Calculated properties

Crystal; Method; Remark; Result
amorphous HfO2-MgO (molar ratio 75:25); r²SCAN+rVV10; "a learned potential made the glass; this method failed its lab check; its conductivities tend to be low"; κAF(600 K) 0.987 W/(m K)
amorphous Sn0.67Zn0.33O1.67; r²SCAN+rVV10; "a learned potential made the glass; this method failed its lab check; its conductivities tend to be low"; κAF(600 K) 0.901 W/(m K)
amorphous Zr0.57Mg0.29La0.14O0.66N0.66; r²SCAN+rVV10; "a learned potential made the glass; this method failed its lab check; its conductivities tend to be low"; κAF(600 K) 1.04 W/(m K)
amorphous SiO2-La2O3-HfO2 (molar ratio 62.4:17.6:20); r²SCAN+rVV10; "a learned potential made the glass; this method failed its lab check; its conductivities tend to be low"; κAF(600 K) 0.691 W/(m K)
amorphous SiO2-TeO2 (50 mol% TeO2, balance SiO2); r²SCAN+rVV10; "a learned potential made the glass; this method failed its lab check; its conductivities tend to be low"; "κAF(100 K) 0.336 W/(m K); κAF(150 K) 0.438 W/(m K); κAF(200 K) 0.506 W/(m K); κAF(250 K) 0.554 W/(m K); κAF(400 K) 0.639 W/(m K); κAF(500 K) 0.669 W/(m K)"
amorphous HfO2-SiO2-Y2O3-La2O3 (molar ratio 58.3:27.4:10.9:3.4); r²SCAN+rVV10; "a learned potential made the glass; this method failed its lab check; its conductivities tend to be low"; "κAF(100 K) 0.375 W/(m K); κAF(150 K) 0.510 W/(m K); κAF(200 K) 0.608 W/(m K); κAF(250 K) 0.679 W/(m K); κAF(400 K) 0.793 W/(m K); κAF(500 K) 0.830 W/(m K)"
amorphous TiO2-Ta2O5-PbO-SiO2 (molar ratio 64.4:13:13.6:9); r²SCAN+rVV10; "a learned potential made the glass; this method failed its lab check; its conductivities tend to be low"; "κAF(100 K) 0.390 W/(m K); κAF(150 K) 0.561 W/(m K); κAF(200 K) 0.687 W/(m K); κAF(250 K) 0.779 W/(m K); κAF(400 K) 0.934 W/(m K); κAF(500 K) 0.984 W/(m K)"
amorphous Sn52In38Zn10 oxide; r²SCAN+rVV10; "a learned potential made the glass; this method failed its lab check; its conductivities tend to be low"; "κAF(100 K) 0.449 W/(m K); κAF(150 K) 0.594 W/(m K); κAF(200 K) 0.694 W/(m K); κAF(250 K) 0.764 W/(m K); κAF(400 K) 0.873 W/(m K); κAF(500 K) 0.905 W/(m K)"
amorphous Si0.95Zr0.05O0.07N1.29; r²SCAN+rVV10; "a learned potential made the glass; this method failed its lab check; its conductivities tend to be low"; κAF(600 K) 1.70 W/(m K)
amorphous SiO2-Al2O3-SrO-Li2O (molar ratio 72:8.6:13.7:5.7); r²SCAN+rVV10; "a learned potential made the glass; this method failed its lab check; its conductivities tend to be low"; "κAF(100 K) 0.413 W/(m K); κAF(150 K) 0.568 W/(m K); κAF(200 K) 0.675 W/(m K); κAF(250 K) 0.753 W/(m K); κAF(400 K) 0.891 W/(m K); κAF(500 K) 0.941 W/(m K)"
amorphous Se65Sb35; r²SCAN+rVV10; "a learned potential made the glass; this method failed its lab check; its conductivities tend to be low"; "κAF(100 K) 0.151 W/(m K); κAF(150 K) 0.161 W/(m K); κAF(200 K) 0.165 W/(m K); κAF(250 K) 0.167 W/(m K); κAF(400 K) 0.169 W/(m K); κAF(500 K) 0.169 W/(m K)"
amorphous Ge34Sb15Te51; r²SCAN+rVV10; "a learned potential made the glass; this method failed its lab check; its conductivities tend to be low"; κAF(600 K) 0.165 W/(m K)
amorphous Ti85Pb15 oxide; r²SCAN+rVV10; "a learned potential made the glass; this method failed its lab check; its conductivities tend to be low"; "κAF(100 K) 0.439 W/(m K); κAF(150 K) 0.651 W/(m K); κAF(200 K) 0.806 W/(m K); κAF(250 K) 0.916 W/(m K); κAF(400 K) 1.09 W/(m K); κAF(500 K) 1.15 W/(m K)"
amorphous Al2O3-SiO2-TiO2-BaO (molar ratio 29:45.2:16.8:9); r²SCAN+rVV10; "a learned potential made the glass; this method failed its lab check; its conductivities tend to be low"; κAF(600 K) 1.09 W/(m K)
amorphous Ti80Nb14Pb6 oxide; r²SCAN+rVV10; "a learned potential made the glass; this method failed its lab check; its conductivities tend to be low"; "κAF(100 K) 0.463 W/(m K); κAF(150 K) 0.687 W/(m K); κAF(200 K) 0.850 W/(m K); κAF(250 K) 0.967 W/(m K); κAF(400 K) 1.16 W/(m K); κAF(500 K) 1.22 W/(m K)"
amorphous La2O3-HfO2 (30.5 mol% HfO2, balance La2O3); r²SCAN+rVV10; "a learned potential made the glass; this method failed its lab check; its conductivities tend to be low"; κAF(600 K) 0.814 W/(m K)
amorphous Ta2O5-Nb2O5-La2O3 (molar ratio 62:24:14); r²SCAN+rVV10; "a learned potential made the glass; this method failed its lab check; its conductivities tend to be low"; κAF(600 K) 0.804 W/(m K)
amorphous La2O3-HfO2-Ta2O5 (molar ratio 53.6:40:6.4); r²SCAN+rVV10; "a learned potential made the glass; this method failed its lab check; its conductivities tend to be low"; κAF(600 K) 0.840 W/(m K)
amorphous Al89Si11 oxynitride with 42% N; r²SCAN+rVV10; "a learned potential made the glass; this method failed its lab check; its conductivities tend to be low"; "κAF(100 K) 0.557 W/(m K); κAF(150 K) 0.897 W/(m K); κAF(200 K) 1.16 W/(m K); κAF(250 K) 1.35 W/(m K); κAF(400 K) 1.67 W/(m K); κAF(500 K) 1.78 W/(m K)"
amorphous Al65Si16Hf10Zr9 oxide; r²SCAN+rVV10; "a learned potential made the glass; this method failed its lab check; its conductivities tend to be low"; "κAF(100 K) 0.434 W/(m K); κAF(150 K) 0.672 W/(m K); κAF(200 K) 0.855 W/(m K); κAF(250 K) 0.991 W/(m K); κAF(400 K) 1.22 W/(m K); κAF(500 K) 1.30 W/(m K)"
amorphous Hf59Al30Ti11 oxide; r²SCAN+rVV10; "a learned potential made the glass; this method failed its lab check; its conductivities tend to be low"; "κAF(100 K) 0.368 W/(m K); κAF(150 K) 0.533 W/(m K); κAF(200 K) 0.666 W/(m K); κAF(250 K) 0.766 W/(m K); κAF(400 K) 0.935 W/(m K); κAF(500 K) 0.990 W/(m K)"
amorphous Si0.14C0.71H0.15 (ρ = 2.812 g/cm³); r²SCAN+rVV10; "a learned potential made the glass; the glass is under strong stress; this method failed its lab check; its conductivities tend to be low"; κAF(600 K) 1.86 W/(m K)
amorphous Hf83Ti9Ta8 oxide; r²SCAN+rVV10; "a learned potential made the glass; this method failed its lab check; its conductivities tend to be low"; "κAF(100 K) 0.409 W/(m K); κAF(150 K) 0.565 W/(m K); κAF(200 K) 0.686 W/(m K); κAF(250 K) 0.777 W/(m K); κAF(400 K) 0.927 W/(m K); κAF(500 K) 0.975 W/(m K)"
amorphous Si83P17 oxide; r²SCAN+rVV10; "a learned potential made the glass; this method failed its lab check; its conductivities tend to be low"; "κAF(100 K) 0.420 W/(m K); κAF(150 K) 0.586 W/(m K); κAF(200 K) 0.704 W/(m K); κAF(250 K) 0.790 W/(m K); κAF(400 K) 0.949 W/(m K); κAF(500 K) 1.01 W/(m K)"